DFT results

| Formula | Case | Functional | Result |
|---|---|---|---|
| gaseous LaCl3(NCMe) | name: (acetonitrile)trichlorolanthanum | ωB97X-D3(BJ) | La-Cl distance (center to ligand) 2.614 Å; La-N distance 2.618 Å; smallest Cl-La-Cl angle 117 degrees; largest Cl-La-Cl angle 118 degrees; smallest Cl-La-N angle 98 degrees; largest Cl-La-N angle 101 degrees |
| gaseous LaCl3(C2H4) | - | PBE0-D3(BJ) | La-Cl distance (centre to ligand) 2.591 Å; shortest La-C distance (centre to ligand) 3.063 Å; longest La-C distance (centre to ligand) 3.067 Å; intrinsic atomic orbital charge on the central La 1.14 e; Bader charge on the central La 2.08 e |
| gaseous LaCl2⁺ | singlet, cation of: lanthanum dichloride | ωB97X-D3(BJ) | La-Cl distance (center to ligand) 2.485 Å; Cl-La-Cl angle 110 degrees |
| gaseous LaCl3(AsH3) | name: (arsine)trichlorolanthanum | ωB97X-D3(BJ) | La-Cl distance (center to ligand) 2.613 Å; La-As distance 3.047 Å; smallest As-La-Cl angle 82 degrees; largest As-La-Cl angle 87 degrees; smallest Cl-La-Cl angle 118 degrees; largest Cl-La-Cl angle 120 degrees |
| gaseous LaCl2(OEt) | - | PBE0-D3(BJ) | La-Cl distance (centre to ligand) 2.613 Å; La-O distance (centre to ligand) 2.073 Å; intrinsic atomic orbital charge on the central La 1.22 e; Bader charge on the central La 2.12 e |
| gaseous LaCl2(NCO) | name: dichloro(isocyanato)lanthanum | ωB97X-D3(BJ) | La-Cl distance (center to ligand) 2.600 Å; La-N distance 2.302 Å; Cl-La-Cl angle 120 degrees; Cl-La-N angle 119 degrees |